DFT results

Formula & Symmetry & Case & Theory & Mean atomic volume [Å3/atom] \\
\hline
Si1 Ti1 Zn2 & P4/mmm & -2% biaxial strain parallel to (001) & r²SCAN & 13.6 \\